Computed values

amorphous InGaZnO4 cooled from the melt at 3 K/ps, Ga atom (bonded to 4 O; 3.21 Å from the defect) at interstitial H (charge -1; as H on metal; nearest metals Ga at 1.7 Å, Zn at 1.9 Å, Ga at 2.4 Å, Ga at 2.6 Å and Ga at 3.2 Å)
functional: DFT-r2SCAN
remark: such values missed their lab check; a learned potential made the glass; usually not the lowest form at this charge
C_Q (e²qQ/h) of ⁷¹Ga: 18.1 MHz
η (EFG): 0.27

dissociation of adsorbed NH into adsorbed H and N on Ru(0001)
functional: rev-vdW-DF2
length of the breaking N-H bond in the transition state: 1.44 Å
imaginary frequency of the transition state (magnitude, rigid slab): 1217 1/cm
net Bader charge on the adsorbate in the activated complex: -0.75 e
zero-point vibrational energy correction to the forward reaction barrier: -0.16 eV

diamond cubic Si, oxygen–carbon defect pair (O_{i}–C_{i}), charge 0, Cs symmetry, atom: the defect's O, with 3 Si as neighbours
functional: DFT-r2SCAN
on-site IFC along the stiffest principal axis (rest of the lattice fixed): 29.0 eV/Å²
second-largest eigenvalue of the single-atom Hessian (all other atoms frozen): 11.6 eV/Å²
on-site IFC (softest axis, other atoms fixed): 4.27 eV/Å²

vanadium on Mo's site beside a vacancy of Se in free-standing monolayer 2H-MoSe2
functional: DFT-HSE06
stable charge state at midgap Fermi level: -1 e
maximum stable charge state: 0.00 e
lowest stable charge state: -1 e

dissociation of adsorbed B2 into 2 adsorbed B atoms on Mo(321)
functional: harmonic transition-state theory on RPBE//rev-vdW-DF2
lg(k_fwd/s⁻¹) at 200 °C: 2.1
lg(k_fwd/s⁻¹) at 300 °C: 4.0
lg(k_fwd/s⁻¹) at 400 °C: 5.4
log10 of the backward rate constant in site⁻¹ s⁻¹ at 300 °C and unit coverages: 5.6

low quartz (SiO2), nitrogen–boron defect pair (N_{O}–B_{Si}), charge +1, spin 1/2, about C1 symmetry, nucleus: N with 1 O at 1.33 Å, 1 B at 1.54 Å and 1 Si at 1.89 Å, part of the defect and with the most spin
functional: DFT-HSE06
a_iso(¹⁴N): 35.1 MHz
¹⁴N anisotropic hyperfine constant b (A∥ = a + 2b): 37.2 MHz
¹⁴N nuclear quadrupole coupling constant: 4.83 MHz
quadrupole asymmetry parameter: 0.62
Voronoi spin population of the atom: 0.664 electrons
net s-electron spin within the atom's projector augmented-wave sphere: 0.021 electrons

free-standing wz-GaN(11-20) (bulk space group P6_3mc, thickness of 8 cation layers), clean surface
functional: r2SCAN+rVV10
remark: not checked against measurements
mean cation–anion bond length in cation layer 1 (numbered from the surface, average of the two faces): 1.869 Å
mean cation–anion bond length in cation layer 2 (numbered from the surface, average of the two faces): 1.945 Å
mean cation–anion bond length in cation layer 3 (numbered from the surface, average of the two faces): 1.954 Å
mean cation–anion bond length in cation layer 4 (numbered from the surface, average of the two faces): 1.948 Å

an isolated pair of neutral C and Ni atoms, lowest electronic state found, relative to the separate atoms
functional: scalar-relativistic LDA
remark: not checked against measurements
two-body interaction energy at 0.1 Å separation: 11820.7 eV
two-body interaction energy at 0.125 Å separation: 8214.1 eV
two-body interaction energy at 0.15 Å separation: 5958.4 eV
two-body interaction energy at 0.2 Å separation: 3384.6 eV
two-body interaction energy at 0.25 Å separation: 2076.8 eV
two-body interaction energy at 0.3 Å separation: 1361.1 eV

SiI3OC(CH3)(CHC(CH3)(O))* → SiI2OC(CH3)(CHC(CH3)(O))* + I* on the Si-terminated (011) surface of MnP-type RhSi (b < a < c)
functional: r2SCAN+rVV10//rev-vdW-DF2
remark: the same calculation in rev-vdW-DF2 missed its lab check; a lower, chelated state may have been missed
E_a from the adsorbed reactant: 0.53 eV

polar orthorhombic ZrO2 with Ge substituting for 9.38% of the cations, stress-free, Zr29Ge3O64 SQS supercell, one configuration
functional: DFT-r2SCAN
remark: not checked against measurements; the polar phase is strongly distorted
unit-cell dimension a: 5.331 Å
unit-cell parameter b: 5.035 Å
lattice parameter c: 5.079 Å

the gas-phase reaction SiCl(CH3)3 + SiH3NHSiH3 → Si(CH3)3(N(SiH3)2) + HCl, second reactant: a molecular model of an imide bridge; surface modeled: silicon nitride
functional: CCSD(T)//ωB97X-D3(BJ)
remark: not checked against measurements
298 K reaction enthalpy: 33.7 kJ mol⁻¹

polar orthorhombic ZrO2 (space group Pca2₁), film orientation (111), biaxial strain +2%, switching mode uniform, path via Pbcm with O through the cation planes
functional: r2SCAN+rVV10
remark: not checked against measurements
ferroelectric switching barrier: 149.7 meV per formula unit
½ΔP on switching, c-axis component: 70.5 μC/cm2
out-of-plane spontaneous polarization: 40.2 μC/cm2

gas-phase reaction [AlCl2(OMe)]2 → 2 AlCl2(OMe)
functional: a collision-limit estimate on CCSD(T)//PBE0-D3(BJ)
remark: not checked against measurements
upper-limit estimate of log10(k_∞ / s⁻¹) at T = 200 °C: -11.5
upper-limit estimate of log10(k_∞ / s⁻¹) at T = 300 °C: -5.8
upper-limit estimate of log10(k_∞ / s⁻¹) at T = 400 °C: -1.9

organosilicate glass (SiCOH) with one methyl group to three Si (modelled as Si30C10O55H30), reaction Si-CH3 + HCl → Si-Cl + CH4 of one molecule with one Si-CH3 bond, at one 1.84 Å bond picked for a low transition state, with the attacked Si bonded to 3 O and 1 C, and the leaving C to 3 H and 1 Si at angles of 111°, 111° and 111° to the bond
functional: rev-vdW-DF2 on r2SCAN+rVV10 geometries
remark: the same calculation in r2SCAN+rVV10 missed its lab check on reaction energies; the glass is a bond-switching model
overall reaction energy from the separated molecule and glass to the reacted glass and gaseous by-product (negative if exothermic): -0.92 eV

CH3Br adsorbed on N/Ti-terminated TiN(100)
functional: RPBE//rev-vdW-DF2
remark: the same calculation in rev-vdW-DF2 missed its lab check
adsorption energy (negative values indicate binding): 0.11 eV
formation energy referenced to gas-phase CH4, HBr and H2: 0.95 eV

ZnO in No. 186, intrinsic I_2 fault on the (0001) plane, with a periodicity of 47 Å
functional: HSE06 on r2SCAN geometries
calculated E_g without the fault: 2.544 eV

gaseous MoCp2Cl2⁻, doublet, in loosely held pieces, anion of: dichlorobis(cyclopentadienyl)molybdenum
functional: ωB97X-D3(BJ)
Hirshfeld partial charge on molybdenum: 0.48 e
min. signed Hirshfeld charge on one Cl atom: -0.72 e
highest Hirshfeld charge on any Cl atom: -0.34 e
Hirshfeld atomic spin population of molybdenum: 0.75
lowest Hirshfeld spin population on a single Cl atom: 0.00
maximum Hirshfeld spin population on a single Cl atom: 0.08

amorphous Al2O3 with 7.2×10¹⁴ F atoms/cm², reaction Al(Me2amd)* + 2 F* → Al vacancy + AlF2(Me2amd)(g) (Me2amd = N,N'-dimethylacetamidinate) at a top Al atom (originally bonded to 2 O and 2 F), simulation cell with a 1.11 nm² cross-section parallel to the surface
functional: r2SCAN+rVV10
remark: not checked against measurements; one patch of a glass that a learned potential made; the surface is metastable, as it has a lower form
energy required for desorption of the etch product: 3.16 eV

interstitial F in a non-crystalline In-Ga-Zn mixed oxide (In:Ga:Zn = 2:1:2 by moles of metal), fluoride site in the -1 state, F–cation distances 2.06 Å (Zn), 2.09 Å (Zn), 2.37 Å (In), E_F at the CB edge, w.r.t. ½F2
functional: HSE06 (relaxed in HSE06)
remark: a learned potential made the glass; not checked against measurements; one site in one model
E^f (q = -1): -2.86 eV

wurtzite CdSe, zinc interstitial (Zn_{i})
functional: r2SCAN+rVV10
remark: the guest may have taken a host atom's site
shortest Zn–Se bond length, q = +2: 2.39 Å

P-doped amorphous SiO2 (PSG) with eight Si atoms for every P atom (simulation cell Si32P4O74), reaction P-O + NH3 → P-NH2 + H-O of one molecule with one P-O bond, at one 1.58 Å bond picked for a low product, with the attacked P bonded to 4 O, and the leaving O to 1 P and 1 Si at an angle of 147° to the bond, before the molecule comes
functional: r2SCAN+rVV10
remark: the glass is a bond-switching model
QTAIM charge of the attacked P center: 3.76 e
q_Bader(leaving O): -1.60 e

reaction CH2NH2* → CH2NH* + H* on Si-terminated ZrSi2(021) (axes c < a < b)
functional: rev-vdW-DF2
remark: not checked against measurements
ΔE_rxn (species adsorbed separately): 0.05 eV

breakdown of CCCC already adsorbed on Al-terminated Al3Ti(110) into CCC* and adsorbed C
functional: r2SCAN+rVV10//rev-vdW-DF2
remark: not checked against measurements
ΔE_rxn (species adsorbed separately): -0.90 eV

bare W(110), bis(ethylbenzene)molybdenum adsorbed on a full inhibitor layer of ethanol (bound by EtOH → C2H5O* + ½ H2; 6.7 per nm²), less one molecule per cell,, 1.48 nm² cell
functional: optB88-vdW//r2SCAN+rVV10
remark: not checked against measurements; a better pose may have been missed; the reference layer relaxed to a lower form
ΔE_ads for the molecularly adsorbed state (negative = stable): -0.66 eV

amorphous indium gallium zinc oxide with an atomic ratio of In:Ga:Zn = 3:1:1, O atom (neighbours Zn at 2.02 Å (which has 4 O), In at 2.06 Å (4 O), In at 2.22 Å (6 O), Zn at 2.22 Å (5 O); 2.63 Å from the defect) at an O vacancy holding two H (charge 0; as two H on metals; the missing O was bonded to 1 In and 3 Zn; nearest metals Zn at 1.9 Å, Zn at 2.1 Å, In at 2.1 Å, Zn at 2.8 Å and Zn at 3.3 Å)
functional: HSE06 on r2SCAN geometries
remark: such values missed their lab check; a learned potential made the glass
¹⁷O quadrupole coupling constant (C_Q): 5.38 MHz
η (EFG): 0.33

N_O defect in a-In-Ga-Zn-O with a cation ratio of In:Ga:Zn = 1:1:2, O site originally coordinated by Ga (1.88 Å) and three Zn (2.02, 2.07, 2.08 Å), E_F at the CBM, referenced to ½N2 and ½O2
functional: HISS
remark: a learned potential made the glass; not checked against measurements, and a related check on crystals missed; one site in one model; may include the glass's own relaxation; includes a lasting rearrangement of the glass
E^f (q = -1): 2.88 eV

free-standing Hf0.5Zr0.5O2 slab (parent phase: polar orthorhombic Pca21, orientation: (010), cation layers: 6), unpassivated surfaces, 2×1 in-plane supercell, polar direction c, Hf and Zr ordered in alternate layers
functional: one-shot HSE06 on r2SCAN+rVV10 orbitals and geometries
remark: not checked against measurements; the k-mesh can miss a band edge
VBM depth below the mean vacuum level of the two faces: 8.84 eV
mean electron affinity of the two faces: 3.45 eV
calculated band-gap energy (counting any surface states): 5.4 eV

a free-standing (001) film of 10 cation layers cut from brookite (Pbca) TiO2, indexed on a 9.2 × 5.4 × 5.1 Å cell, bare
functional: PBEsol on r2SCAN+rVV10 geometries
remark: not checked against measurements
surface energy (mean of both faces): 1.0 J m⁻²
absolute electrostatic potential energy difference between the vacuum regions on either side of the slab: 0.00 eV

halfway point of the 1/2[1-11](110) slip path in a random bcc W0.833Re0.167 alloy, segregation not included
functional: DFT-r2SCAN
remark: not checked against measurements
generalized stacking-fault energy γ_GSF: 1624 mJ/m²

single gas-phase pair of neutral F and Mg atoms, lowest-lying state found, measured from the free-atom dissociation limit
functional: scalar-relativistic ωB97M-V
remark: not checked against measurements; the basis may hold a barely bound electron too tightly
two-body interaction energy at 0.125 Å separation: 5767.7 eV

MoSi2, step running along the [1-11] direction on the (110) facet, C11b structure, unreconstructed, one layer high, from the vicinal (4 3 -1) surface with terraces 13.7 Å wide, third lowest-energy edge termination in PBEsol at midway chemical potentials, whose least coordinated atom is Mo with 5 neighbours, with 1 fewer Si atom per period than the crystal and its terraces would have
functional: LDA on rescaled PBEsol geometries
remark: such dipoles came out smaller than the few measured ones
step-edge dipole p_step per unit cell along the step (positive if the work function drops): 0.423 D

[SiO2(OH)2]2- + C2H6O2 = [SiO2(C2H5O2)(OH)]2- + H2O (aqueous), ligand, in any protonation state: ethylene glycol
functional: r2SCAN-D4/SMD//B3LYP-D4 with no outer waters
remark: not checked against measurements, and ωB97M-V/SMD's mean absolute error on binding constants is 8.1 log units
log K value for the reaction at 25 °C: 2.7